Simulation summary

The (11-20) surface plane of CuMgAs in P3m1, No. 156 (6.2 Å thick film) was studied in HSE12s, where its computed bandgap energy equals 0.7 eV.
Within HSEsol, the (001) surface plane of MoTi2Ge2Si4 in C222, No. 21 (19.6 Å thick film) is found to have a computed bandgap energy of 0.0 eV.
Within DFT (LDA), the (0001) surface of PtNi2Ge4 in R-3m (16.9 Å film) is found to have a computed bandgap energy of 0.0 eV.
Within hybrid DFT (HSE06), Cu2NiPt3Co2 in P-1, No. 2 is found to have a computed bandgap energy of 0.0 eV.